Mg2HgZn2Te5 (space group R3m, no. 160); optB88-vdW (remark: doubtful: it includes the strain energy of another functional's geometry); ΔHf -0.6 eV atom⁻¹